{"formula": "orthorhombic Ba₃SSe₂", "sg": "#71", "xc": "PET-OMAD-S (machine-learned potential)", "remark": "without LO-TO splitting", "top zone-centre optical mode [cm^-1]": 172}
{"formula": "NaFe2Sb2", "sg": "I4/mmm", "xc": "PET-OMat-S (machine-learned potential)", "remark": "without LO-TO splitting", "top zone-centre optical mode [cm^-1]": 240}
{"formula": "orthorhombic AlZr₃Te", "sg": "#63", "xc": "PET-OMAD-S (machine-learned potential)", "remark": "without LO-TO splitting", "top zone-centre optical mode [cm^-1]": 353}
{"formula": "monoclinic C₄H₂N₂O₄", "sg": "#14", "case": "under an applied pressure of 3 GPa", "xc": "SevenNet-0+D3(BJ) (machine-learned potential)", "remark": "without LO-TO splitting", "top zone-centre optical mode [cm^-1]": 3012}
{"formula": "trigonal MnLiNa₂H₆", "sg": "#164", "xc": "DFT (PBEsol)", "remark": "without LO-TO splitting", "top zone-centre optical mode [cm^-1]": 1661}
{"formula": "tetragonal GaAlIn₂Pt₁₂", "sg": "#139", "xc": "SevenNet-l3i5 (machine-learned potential)", "remark": "without LO-TO splitting", "top zone-centre optical mode [cm^-1]": 203}
{"formula": "hexagonal Ga₂Al₆Mn", "sg": "#189", "xc": "DFT (PBEsol)", "remark": "without LO-TO splitting", "top zone-centre optical mode [cm^-1]": 328}
{"formula": "tetragonal Rb₂TeO₄", "sg": "#139", "xc": "DFT (PBEsol)", "remark": "without LO-TO splitting", "top zone-centre optical mode [cm^-1]": 708}
{"formula": "tetragonal Co₂UGe₂", "sg": "#139", "case": "biaxial ε∥ = +2.4%, (001) plane", "xc": "SevenNet-l3i5 (machine-learned potential)", "remark": "without LO-TO splitting", "top zone-centre optical mode [cm^-1]": 265}
{"formula": "orthorhombic Mo₅TaTi", "sg": "#42", "xc": "EAM (force field)", "remark": "without LO-TO splitting", "top zone-centre optical mode [cm^-1]": 284}
{"formula": "triclinic V₇Hf₂C₆", "sg": "#1", "xc": "PET-OMAD-S (machine-learned potential)", "remark": "without LO-TO splitting", "top zone-centre optical mode [cm^-1]": 760}
{"formula": "tetragonal RhIrCr₂Hf₄", "sg": "#123", "xc": "SevenNet-l3i5 (machine-learned potential)", "remark": "without LO-TO splitting", "top zone-centre optical mode [cm^-1]": 194}
{"formula": "monoclinic NbLu₂KO₆", "sg": "#14", "xc": "MACE-MPA-0 (machine-learned potential)", "remark": "without LO-TO splitting", "top zone-centre optical mode [cm^-1]": 736}
{"formula": "triclinic C₃H₂₀Cl₂N₂O₅Pt", "sg": "#2", "case": "under an applied pressure of 1.5 GPa", "xc": "MACE-MPA-0+D3(BJ) (machine-learned potential)", "remark": "without LO-TO splitting", "top zone-centre optical mode [cm^-1]": 3683}
{"formula": "tetragonal AlCu₄La₅", "sg": "#123", "xc": "PET-OMat-S (machine-learned potential)", "remark": "without LO-TO splitting", "top zone-centre optical mode [cm^-1]": 203}
{"formula": "orthorhombic InCsTe", "sg": "#63", "xc": "PET-OMat-S (machine-learned potential)", "remark": "without LO-TO splitting", "top zone-centre optical mode [cm^-1]": 142}
{"formula": "orthorhombic SnKScS₄", "sg": "#74", "xc": "DFT (PBEsol)", "remark": "without LO-TO splitting", "top zone-centre optical mode [cm^-1]": 323}
{"formula": "MoMg6", "sg": "Fm-3m", "xc": "DFT-LDA", "remark": "without LO-TO splitting", "top zone-centre optical mode [cm^-1]": 382}
{"formula": "tetragonal SnAg₂Mg", "sg": "#123", "xc": "DFT (PBEsol)", "remark": "without LO-TO splitting", "top zone-centre optical mode [cm^-1]": 229}
{"formula": "orthorhombic InPd₂Pt₃", "sg": "#70", "xc": "PET-OMAD-S (machine-learned potential)", "remark": "without LO-TO splitting", "top zone-centre optical mode [cm^-1]": 207}
{"formula": "hexagonal Ti₂PSn", "sg": "#194", "xc": "DFT-LDA", "remark": "without LO-TO splitting", "top zone-centre optical mode [cm^-1]": 442}
{"formula": "cubic TlCaNaGe", "sg": "#216", "xc": "DFT (PBEsol)", "remark": "without LO-TO splitting", "top zone-centre optical mode [cm^-1]": 178}
{"formula": "monoclinic RuPtGeSi", "sg": "#6", "xc": "SevenNet-0 (machine-learned potential)", "remark": "doubtful: it relaxed to a cell whose proportions differ from the given one's by over 8%; without LO-TO splitting", "top zone-centre optical mode [cm^-1]": 341}
{"formula": "orthorhombic PtAg₉", "sg": "#47", "xc": "DFT (PBEsol)", "remark": "without LO-TO splitting", "top zone-centre optical mode [cm^-1]": 179}
{"formula": "orthorhombic FeCa₃N₃", "sg": "#63", "xc": "PET-OMat-S (machine-learned potential)", "remark": "without LO-TO splitting", "top zone-centre optical mode [cm^-1]": 650}
{"formula": "ludlockite Fe₄PbAs₁₀O₂₂", "case": "biaxial ε∥ = -1%, (001) plane", "xc": "r²SCAN+rVV10", "remark": "not the ground state; without LO-TO splitting", "top zone-centre optical mode [cm^-1]": 806}
{"formula": "monoclinic Si₂H₂Cl₄", "sg": "#14", "case": "under an applied pressure of 3 GPa", "xc": "SevenNet-0+D3(BJ) (machine-learned potential)", "remark": "without LO-TO splitting", "top zone-centre optical mode [cm^-1]": 2120}
{"formula": "Cd6S2Se3Te", "sg": "Pm", "xc": "PET-MAD-S 1.6 (machine-learned potential)", "remark": "without LO-TO splitting", "top zone-centre optical mode [cm^-1]": 267}
{"formula": "tetragonal Ag₃Ti₂", "sg": "#139", "xc": "HSE06 hybrid DFT", "remark": "without LO-TO splitting", "top zone-centre optical mode [cm^-1]": 217}
{"formula": "monoclinic C₄H₁₂Br₄CuN₂", "sg": "#15", "case": "under an applied pressure of 12 GPa", "xc": "HSE06+D3", "remark": "without LO-TO splitting", "top zone-centre optical mode [cm^-1]": 3306}
{"formula": "cubic Sn₃Mg", "sg": "#221", "case": "keeping the LaSn₃ lattice", "xc": "DFT (PBEsol)", "remark": "without LO-TO splitting", "top zone-centre optical mode [cm^-1]": 128}
{"formula": "triclinic Ti₂Hg₃Rb₂S₈", "sg": "#2", "xc": "PET-MAD-S 1.6 (machine-learned potential)", "remark": "without LO-TO splitting", "top zone-centre optical mode [cm^-1]": 443}